First-principles data

10^17.2 cm⁻³ Al-doped 4H-SiC from growth at 1200 °C and anion share 1
functional: VASP (PBEsol with hybrid band edges)
log₁₀ of the hole density in cm⁻³: 15.38
acceptor level above the valence band maximum: 0.354 eV
solute supersaturation Δμ: -0.724 eV